| Crystal | Symmetry | System | Theory | Electronic density of states near the Fermi level (within about 0.4 eV) [states/eV per atom] |
|---|---|---|---|---|
| TiRuSi | Pnma | Nb on the Ti site, 1 of 8 replaced | MS1 | 0.468 |